Computed values

With HISS, we obtain for BeS<sub>2</sub>Zn (Pna2<sub>1</sub>, #33) a calculated E<sub>g</sub>^dir of 5.182 eV and a hole effective mass (harmonic mean over directions) of 0.548 m₀.
Calculations on the (11-20) surface of RbSTl (P3m1, #156) (10.7 Å thick layer) with TASK yield a calculated E<sub>g</sub>^dir of 2.999 eV.
Calculations on the (100) surface of O<sub>4</sub>ScTa (Pmn2<sub>1</sub>, #31) (5.9 Å thick layer) with HSE06 yield a calculated E<sub>g</sub>^dir of 5.851 eV.
With HSE12, we obtain for the (100) surface of GaI<sub>4</sub>Na<sub>3</sub> (I4/mmm, #139) (12.8 Å thick layer) a calculated E<sub>g</sub>^dir of 3.486 eV.